Calculated properties

With ωB97M-V//ωB97X-D3(BJ), we obtain for the gas-phase ion-pair formation e⁻ + CH2Br2 → CHBr2⁺ + H⁻ + e⁻ (remark: not checked against measurements) a thermodynamic energy threshold E_thr at 0 K of 11.41 eV.

Calculations on the gas-phase dissociation SbMe⁺ → Sb + CH3⁺ with ωB97M-V//ωB97X-D3(BJ) (remark: not checked against measurements) yield a fragmentation energy at 0 K of 3.98 eV.

With ωB97M(2) with measured sublimation enthalpies and rev-vdW-DF2's formation energy of the solid, we obtain for the reaction Co(CO)3(NO)(g) + 6 SiH2Cl2(g) → CoSi2(s) + 4 SiHCl3(g) + 3 CO(g) + 4 H2(g) + NO(g) (remark: the same calculation in ωB97M-V missed its lab check) a reaction enthalpy at 298 K of 2.34 eV.

With LAK on r²SCAN geometries, we obtain for an O atom (bonded to 3 In; 2.84 Å from the defect) at interstitial H (charge -1; as H on metal; nearest metals Ga at 1.5 Å, In at 2.3 Å, In at 2.9 Å, In at 3.1 Å and In at 3.3 Å) in a-In–Ga–Zn–O with cation ratio In:Ga:Zn = 2:1:1 (remark: such values missed their lab check; a learned potential made the glass; usually not the lowest form at this charge; includes a lasting rearrangement of the glass) an electric quadrupole coupling constant C_Q of the O-17 nucleus of 5.27 MHz.

With r²SCAN+rVV10, we obtain for a C atom (bonded to 3 H and N; one of 10 alike) of intact adsorbed Ta(NMe2)5 on Si(100)-(2×1), with one OH and one H on each dimer, and every OH on the same side of the row (coverage 0.85 per nm²) a smallest bonded C–H distance of 1.09 Å, a C-H bond length (max) of 1.10 Å, a C-N bond distance of 1.45 Å and a vertical distance above the highest heavy atom of the adsorbate-free surface of 3.3 Å.

With HSE06 + Boltzmann transport with a constant mean free path, we obtain for Re2C (#194) (r²SCAN geometry) (remark: not checked against measurements) an orbital MR (B ⊥ I, Bλ = 100 T nm, three-axis average) of 0.12 %, an orbital MR (B ⊥ I, Bλ = 1000 T nm, three-axis average) of 7.7 %, an ordinary (orbital) longitudinal magnetoresistance averaged over three axes at a field–mean-free-path product of 100 T nm of 0.037 % and an ordinary (orbital) longitudinal magnetoresistance averaged over three axes at a field–mean-free-path product of 1000 T nm of 2.5 %.

With HSE06 ΔSCF on r²SCAN geometries, we obtain for a Zn atom (neighbours O at 1.96, 1.98, 2.06, 2.16 and 2.27 Å; nearest metal Ga at 2.95 Å; 2.64 Å from the defect) at interstitial H (charge +1; as a hydroxyl; nearest metals Ga at 2.3 Å, Zn at 2.6 Å, In at 2.8 Å, In at 2.9 Å and In at 3.0 Å) in glassy InGaZnO4 (remark: not checked against measurements; a learned potential made the glass; includes a lasting rearrangement of the glass; without the cell's charged background, about 0.2 eV higher per unit of positive charge) a Zn 2p XPS binding energy shift vs. the mean over Zn atoms in the defect-free film of -0.26 eV.

With harmonic transition-state theory on rev-vdW-DF2, we obtain for the reaction CH2OH* → CHOH* + H* on Ir(211) (remark: this method missed its lab check on barriers; no saddle, as the path falls straight to the products) a log10(k1/s⁻¹), forward step, T = 200 °C of 11.7, a log10(k1/s⁻¹), forward step, T = 300 °C of 11.9, a log10(k1/s⁻¹), forward step, T = 400 °C of 12.0 and a log10 of the reverse reaction rate per site in s⁻¹ at unit coverages and 300 °C of 5.7.

With B2GP-PLYP-D3(BJ)//ωB97X-D3(BJ), we obtain for the dissociative attachment process e + CHF2Cl → H + CF2Cl⁻ in the gas phase (remark: not checked against measurements) a thermodynamic energy threshold E_thr at 0 K of 2.27 eV.

With RPBE//rev-vdW-DF2, we obtain for SiHI2* ⟶ SiI2* + H* at the Si-terminated (011) facet of RhSi (MnP structure type, lattice constants b < a < c) an activation energy (Ea) relative to the adsorbed reactant state of 0.34 eV.

Calculations on adsorbed layer of Mo atoms on Si-terminated tetragonal MoSi2(112) (slab area 1.24 × 10⁻¹⁴ cm² per cell) with rev-vdW-DF2 (remark: the surface itself rearranges; at best metastable in rev-vdW-DF2; lies above a mixture of thinner and denser layers in rev-vdW-DF2; may be far too high, as forms that rebuild the surface were set aside) yield a work function at a coverage of 12.9 per nm² of 4.32 eV and a Δq_Bader per adsorbate (mean, negative for electron gain) at 12.9 nm⁻² of 0.07 e.

With r²SCAN-D4//ωB97X-D3(BJ), we obtain for the gas-phase dissociation SiCl4(NHMe2) → SiCl3(NHMe2) + Cl (remark: not checked against measurements) a bond dissociation energy (BDE) at 0 K of 4.06 eV.

Calculations on the elementary step Mo(NH2)(CO)2* → Mo(CO)2* + NH2* on the Mo/N termination of β-Mo2N(001) with optB88-vdW//rev-vdW-DF2 (remark: the same calculation in rev-vdW-DF2 missed its lab check; the surface itself rearranges) yield an activation energy (Ea) relative to the adsorbed reactant state of 1.33 eV.

With rev-vdW-DF2//r²SCAN+rVV10, we obtain for the reaction [C5H7O2]* + HfCl4 → Cl* + [C5H7O2]HfCl3 at a full inhibitor layer of acetylacetone (enol) (bound by Hacac + NH2* → C5H7O2* + NH3; 3.4 per nm²), less one molecule per cell, on NH2/NH-terminated amorphous Si3N4 (4.3 NH2/nm², 4.3 NH/nm²) (1.16 nm² of surface per supercell) (remark: not checked against measurements; its edge-sharing tetrahedra may be unusually reactive; one patch of a glass that a learned potential made; the separated products may be too high; the slab has a lower form) an energy of the separated products relative to the separated reactants of -0.31 eV.

With HSE06 on r²SCAN geometries, we obtain for R3m-phase InGaZnO4 doped on the Zn site at Ti/(Ti + Zn) = 11.1 at.% (1.4×10²¹ Ti atoms/cm³) (Ga and Zn on separate crystal planes, periodically arranged neutral dopants, cell fixed to the undoped r2SCAN one, spin-orbit interaction omitted) (remark: this method missed its lab check) an optical m* for n-type carriers of 0.452 m_e and a bare plasma frequency ωp of 2.04 eV.

With r²SCAN-D4//ωB97X-D3(BJ), we obtain for the reactant adduct in the vapor-phase ligand-exchange step Rh(CH2CHCH2)(CO)2 + Si2H6 → RhH(CO)2 + CH2CHCH2SiH2SiH3 (in the singlet electronic state) (remark: not checked against measurements) a ΔH(298 K) relative to separated reactants of -50.1 kJ/mol.

Calculations on a C atom (in C2H5S; bonded to 2 H, C and S) of reacted EtSH (split into C2H5S (on Hf) and H (on O)) on pristine monoclinic HfO2(-111) (surface coverage 0.76 nm⁻²) with HSE06 ΔSCF on r²SCAN+rVV10 geometries (remark: not checked against measurements; other products may be lower) yield a core-level C 1s binding-energy shift (relative to C bonded to 2 H, C and S in gaseous EtSH) of -1.44 eV.

Calculations on the gas-phase reaction BMe2(nBu) → BMe2 + nBu with PBE0-D3(BJ) (remark: not checked against measurements) yield a bond dissociation enthalpy at 298 K of 404.5 kJ/mol and a ΔS of reaction at T = 298 K and p = 1 bar of 190 J/(mol K).

With ωB97M-V/SMD//B3LYP-D4, we obtain for the second intermediate in the aqueous cleavage of the Ge-O bond of GeF3-OGe(OH)3 (a cluster model of GeO2) by F⁻ (3 further explicit waters, etchant at 1 mol/L, associative path; at this point: adduct) a Ge–O(leaving group) Wiberg bond index of 0.63, a charge of the central Ge in Knizia's intrinsic atomic orbital scheme of 1.84 e and a leaving-oxygen IAO charge of -0.96 e.

With TASK on r²SCAN geometries, we obtain for Ge (Fd-3m) with Si on 3.12% of the Ge sites (1.4×10²¹ cm⁻³) (periodic array of neutral dopants, at the undoped r2SCAN lattice, no spin-orbit coupling, conduction band edge taken at L) (remark: not checked against measurements) a doped-to-undoped conduction band velocity ratio at the filling level for one electron per dopant, corrected for supercell band folding of 0.99, an unfolded CB spectral weight at EF assuming 1 e⁻ per dopant of 99 %, a site-projected CB weight on Si (at the filling level for 1 electron/dopant) of 2.6 % and a projected weight of the undoped conduction band on the atom to be replaced, at the level one electron per dopant would reach of 3.1 %.

Calculations on a surface Rh atom (bonded to 9 Rh, and to Al of the adsorbate; level with the adsorbate-free surface's top heavy atom; one of 2 alike) beside reacted AlMe2(OiPr) (split into C4H10AlO (on Rh) and CH3 (on Rh)) on bare Rh(111) slab (surface coverage 1.01 nm⁻²) with r²SCAN on r²SCAN+rVV10 geometries (remark: other products may be lower) yield a Rh Bader charge (ground state) of -0.47 e and a Bader atomic charge q(Rh) in the core-hole final state, hole charge counted of -0.51 e.

With CCSD(T)//ωB97X-D3(BJ), we obtain for the gas-phase ion-pair formation e⁻ + Ta(OMe) → Ta⁺ + OCH3⁻ + e⁻ (remark: not checked against measurements; spin-contaminated; an atom's spin-orbit lowering may be too small) a thermodynamic energy threshold E_thr at 0 K of 10.53 eV.

With DFT (LDA), we obtain for wz-GaN alloyed with As at an anion fraction of 8.33% (variable-cell relaxation to zero stress, Ga48N44As4 supercell) (remark: the same calculation in r2SCAN+rVV10 missed its lab check) a high-frequency dielectric constant perpendicular to the c axis of 6.39 and an εzz^∞ (z ∥ c) of 6.79.

Calculations on a C atom (bonded to 3 Si at 1.78 to 1.79 Å; 0.0 Å from the defect's centre; 0.8 Å into the 4H-SiC from the interface at the C face (000-1) of 4H-SiC) at a C dangling bond (backed by three Si) (charge -1; 0.8 Å into the 4H-SiC from the interface at the C face (000-1) of 4H-SiC) in a stack of 4H-SiC slab with SiO2-covered polar surfaces with hybrid DFT (HSE06) (remark: one small model of the interface) yield a ground-state IAO charge of C of -1.20 e.